{"formula": "orthorhombic ZrMnSi", "sg": "Pnma, no. 62", "xc": "DFT-r2SCAN", "energy of formation [eV/atom]": -0.77}
{"formula": "Tl2ZrGe3O9", "sg": "P63/m", "xc": "DFT-HSE06", "energy of formation [eV/atom]": -1.92}
{"formula": "BaPd2In5", "sg": "Immm", "xc": "DFT-r2SCAN", "energy of formation [eV/atom]": -0.59}
{"formula": "triclinic Ag4TeS5", "sg": "P1, no. 1", "xc": "r2SCAN+rVV10", "energy of formation [eV/atom]": -0.01}
{"formula": "Y2ScPt", "sg": "Pnma", "xc": "DFT-r2SCAN", "energy of formation [eV/atom]": -0.74}
{"formula": "orthorhombic CaSnO3", "sg": "Cmcm, no. 63", "xc": "DFT-r2SCAN", "energy of formation [eV/atom]": -2.47}
{"formula": "rhombohedral CdInPS", "sg": "R3m, no. 160", "xc": "r2SCAN+rVV10", "energy of formation [eV/atom]": -0.56}
{"formula": "tetragonal TbCoC", "sg": "P42/mmc, no. 131", "xc": "DFT-r2SCAN", "energy of formation [eV/atom]": -0.38}
{"formula": "cubic Ni2TiO4", "sg": "Fd-3m, no. 227", "xc": "r2SCAN+U", "energy of formation [eV/atom]": -2.12}
{"formula": "LaRh3Be2", "sg": "P6/mmm", "xc": "DFT-r2SCAN", "energy of formation [eV/atom]": -0.69}
{"formula": "tetragonal Ce2InO2", "sg": "I4/mmm, no. 139", "xc": "DFT-HSE06", "energy of formation [eV/atom]": -2.56}
{"formula": "Mg4Ag2Ga5", "sg": "P2/m", "xc": "DFT-r2SCAN", "energy of formation [eV/atom]": -0.12}
{"formula": "rhombohedral CaGeF6", "sg": "R-3, no. 148", "xc": "r2SCAN+rVV10", "energy of formation [eV/atom]": -3.34}
{"formula": "rhombohedral ScTaN2", "sg": "R-3m, no. 166", "case": "no spin", "xc": "DFT-r2SCAN", "energy of formation [eV/atom]": -1.72}
{"formula": "AgTi6S12", "sg": "P-31m", "xc": "r2SCAN+rVV10", "energy of formation [eV/atom]": -1.45}
{"formula": "MgTaIr2", "sg": "I4/mmm", "xc": "DFT-r2SCAN", "energy of formation [eV/atom]": -0.68}